{"formula": "Ni2TbB2C", "sg": "I4/mmm", "xc": "r2SCAN", "unsigned quadrupole coupling constant (QCC) of B [MHz]": 1.19, "highest-frequency B NQR line [MHz]": 0.597, "C-site Vzz [×10²¹ V/m²]": -1.71, "asymmetry parameter of the electric field gradient at C": 0.00}
{"formula": "HgPdIr2O6", "sg": "Cmmm", "xc": "r2SCAN", "mean atomic volume [A^3/atom]": 11.8}